Calculated properties

According to HSE06, a Br atom occupying a Se lattice site in cristobalite-like GeSe₂ [I4̄2d] (each chemical potential set to the energy per atom of the pure element) (remark: not checked against measurements) has a defect formation enthalpy with the Fermi energy at midgap of 0.56 eV, a favoured charge state with the Fermi energy at the middle of the band gap of 1 e, a defect formation energy of the +1 charge state for E_F at the valence band edge of -0.68 eV and a defect formation energy of the -1 charge state for E_F at the valence band edge of 2.20 eV.
At the r2SCAN+rVV10 with HSE06 band edges level, a Pb atom occupying a Sn lattice site in α-SnO (each chemical potential set to the energy per atom of the pure element) (remark: an unsure finite-size correction; not checked against measurements) shows a defect formation enthalpy with the Fermi energy at midgap of 0.20 eV and a favoured charge state with the Fermi energy at the middle of the band gap of 0.00 e.
According to HSE06, a C atom occupying a Ge lattice site in α-quartz GeO₂ [P3₁21] (each chemical potential set to the energy per atom of the pure element) (remark: not checked against measurements) has a defect formation enthalpy with the Fermi energy at midgap of 2.83 eV, a favoured charge state with the Fermi energy at the middle of the band gap of 0.00 e and a defect formation energy of the 0 charge state for E_F at the valence band edge of 2.83 eV.
According to r2SCAN with HSE06 band edges, a Ge atom occupying an Al lattice site in MgAl₂O₄ spinel (each chemical potential set to the energy per atom of the pure element) (remark: not checked against measurements) has a defect formation enthalpy with the Fermi energy at midgap of 4.28 eV and a favoured charge state with the Fermi energy at the middle of the band gap of 1 e.
According to r2SCAN with HSE06 band edges, a Ta interstitial defect in zinc-blende BP [F4̄3m] (each chemical potential set to the energy per atom of the pure element) (remark: a lower state may be missing; not checked against measurements) has a defect formation enthalpy with the Fermi energy at midgap of 6.91 eV and a favoured charge state with the Fermi energy at the middle of the band gap of 1 e.
According to rev-vdW-DF2 with HSE06 band edges, a Zn atom occupying a Sr lattice site in cubic perovskite SrTiO₃ (each chemical potential set to the energy per atom of the pure element) (remark: not checked against measurements) has a defect formation enthalpy with the Fermi energy at midgap of 5.32 eV and a favoured charge state with the Fermi energy at the middle of the band gap of 0.00 e.
At the rev-vdW-DF2 with HSE06 band edges level, a Br atom occupying a Se lattice site in 2H-MoSe₂ (each chemical potential set to the energy per atom of the pure element) (remark: not checked against measurements) shows a defect formation enthalpy with the Fermi energy at midgap of 1.00 eV and a favoured charge state with the Fermi energy at the middle of the band gap of 1 e.
According to rev-vdW-DF2 with HSE06 band edges, a Sc atom occupying a Hf lattice site in 1T-HfS₂ (each chemical potential set to the energy per atom of the pure element) (remark: not checked against measurements) has a defect formation enthalpy with the Fermi energy at midgap of -0.06 eV and a favoured charge state with the Fermi energy at the middle of the band gap of -1 e.